* FeB-type CuLa: DFT (r2SCAN) formation energy -0.16 eV per atom
* Mg5Al7O16 (P2/m): DFT (r2SCAN) formation energy -3.11 eV per atom
* In2CrF4 (P2/m): r²SCAN+U+rVV10 formation energy -2.12 eV per atom
* InPb2GeS5 (Cmc2_1, orthorhombic): DFT (r2SCAN) formation energy -0.57 eV per atom
* Pt9V2Ti (P4/mmm, tetragonal): DFT (r2SCAN) formation energy -0.66 eV per atom
* Ga2Rb4S5 (P-1, triclinic): r²SCAN+rVV10 formation energy -1.30 eV per atom
* Sr3P2F (C2/c): r²SCAN+rVV10 formation energy -1.96 eV per atom
* NbHSe2 (R3m): r²SCAN+rVV10 formation energy -0.88 eV per atom
* BiEu2Ca2AsO (I4mm, tetragonal): r²SCAN+rVV10 formation energy -1.87 eV per atom
* Ba8P5At (I-4, tetragonal): r²SCAN+rVV10 formation energy -1.37 eV per atom
* YPtAl4 (Cmcm): DFT (r2SCAN) formation energy -0.79 eV per atom
* SnAuGeTe3 (P2_1/m, monoclinic): r²SCAN+rVV10 formation energy -0.09 eV per atom
* Sn4AlNi15 (P4/mmm, tetragonal): DFT (r2SCAN) formation energy -0.18 eV per atom
* La2CaGeN (P4/mmm, tetragonal): DFT (r2SCAN) formation energy -1.04 eV per atom
* Sn3GaSr3 (C2/m, monoclinic): DFT (r2SCAN) formation energy -0.68 eV per atom
* Sc2SbTe (P4/mmm, tetragonal): r²SCAN+rVV10 formation energy -1.25 eV per atom
* HgGeWO6 (P312, trigonal): DFT (r2SCAN) formation energy -1.65 eV per atom
* Ga7Mg3 (C2/m, monoclinic): DFT (r2SCAN) formation energy -0.05 eV per atom
* Ag2Na3RbAs2 (Pm, monoclinic): r²SCAN+rVV10 formation energy -0.40 eV per atom
* RuCrBaP2 (I-4m2, tetragonal): DFT (r2SCAN) formation energy -0.94 eV per atom
* ZnAgBaF7 (P2_1/c, monoclinic): DFT (r2SCAN) formation energy -2.53 eV per atom
* Hg2ReO6H (Cm, monoclinic): r²SCAN+rVV10 formation energy -1.10 eV per atom
* CsAl(NH2)4 (P4/n): r²SCAN+rVV10 formation energy -0.61 eV per atom
* Ag8BSe6 (Pmn2_1, orthorhombic): DFT (r2SCAN) formation energy -0.15 eV per atom
* Mg(ClO4)2·2H2O (C2/m): r²SCAN+rVV10 formation energy -0.79 eV per atom [experiment: formation enthalpy = -291.3 kcal/mol for Mg(ClO4)2(H2O)2 (298 K)]
* Y5Te7 (C2/m, monoclinic): r²SCAN+rVV10 formation energy -1.65 eV per atom
* PtRhRu (I4mm, tetragonal): DFT (r2SCAN) formation energy -0.03 eV per atom
* Pd7SrSb2P2 (C2/m, monoclinic): DFT (r2SCAN) formation energy -0.55 eV per atom
* Rh20Y7B14 (Fmmm, orthorhombic): DFT (r2SCAN) formation energy -0.78 eV per atom
* WFe2B4 (Immm): DFT (r2SCAN) formation energy -0.25 eV per atom
* Tc2PbO6 (R-3m, rhombohedral): DFT (r2SCAN) formation energy -1.57 eV per atom
* AlCuNiHf (F-43m, cubic): DFT (r2SCAN) formation energy -0.51 eV per atom